First-principles data

Compound & Symmetry & Method & Result \\
\hline
Ca2Ag4In5 & Immm & r2SCAN meta-GGA & plasma energy 4.80 eV; rms Fermi velocity ⟨v_F²⟩^(1/2) 7.57 ×10⁵ m/s; figure of merit ρ$_{0λ}$ 17.6 ×10⁻¹⁶ Ω m²; smallest principal plasma frequency 4.48 eV; largest intraband plasma frequency 5.22 eV; electrical resistivity times electron mean free path (ρ·λ) for transport along the best axis 16.3 ×10⁻¹⁶ Ω m² \\
La$_5$NiRe$_3$O$_{16}$ & No. 2 & r2SCAN+U shifted to the HSE06 gap & refractive index for 589 nm light polarised at an angle of 52° to the b-axis 2.00; index of refraction at 589 nm for light polarized 40° from the c-axis 2.88; refractive index for 589 nm light polarised at an angle of 38° to the b-axis 2.92 \\
Ca$_2$VIr$_3$ & No. 194 & r2SCAN meta-GGA & interband part of Im ε(ω) at a photon energy of 0.5 eV 53; interband part of Im ε(ω) at a photon energy of 0.75 eV 42; interband part of Im ε(ω) at a photon energy of 1 eV 38; interband part of Im ε(ω) at a photon energy of 1.25 eV 38; interband part of Im ε(ω) at a photon energy of 1.5 eV 34; interband part of Im ε(ω) at a photon energy of 2 eV 25 \\
C$_{18}$H$_{30}$N$_4$O$_8$S$_2$ & No. 2 & r2SCAN+rVV10 & calculated lowest direct bandgap 3.45 eV \\